A Ga atom (bonded to 4 O; 3.84 Å from the defect) at interstitial H (charge +1; as a hydroxyl; nearest metals Zn at 2.4 Å, In at 2.6 Å, In at 2.7 Å, In at 2.8 Å and In at 2.8 Å) in amorphous InGaZnO4 (cooled at 3 K/ps) was studied in LAK on r2SCAN geometries (remark: such values missed their lab check; a learned potential made the glass), where its C_Q(⁷¹Ga) equals -13.3 MHz.